Computed values

[r2SCAN+rVV10] MgTlRbCl6 in P312, No. 149: electric field gradient Vzz at Rb = -2.58 ×10²¹ V/m², ηQ(Rb) = 0.00, absolute value of the nuclear quadrupole coupling constant of rubidium = 8.32 MHz, highest ν_NQR(Rb) = 4.16 MHz, electric field gradient Vzz at Tl = 1.19 ×10²¹ V/m², ηQ(Tl) = 0.00
[r2SCAN+U] NiAg2CaF6 in Pmmn, No. 59: electron effective mass mn* (density of states) = 0.45 m_e, 300 K effective density of conduction-band states NC = 7.5e+18 cm^-3, ΔE to next CB (same spin) = 1.99 eV, exchange splitting between the conduction band minima of the two spin channels = 0.02 eV, hole effective mass mp* = 16 m_e, hole density-of-states effective mass = 18 m_e